Compound  Symmetry  Theory  Remark  Mixing enthalpy with respect to Cccm CaAl2Se4 and Cccm CaAl2S4 [meV per atom]
Ca2Al4Se3S5  P1  LDA  doubtful: it includes the strain energy of another functional's geometry  9.430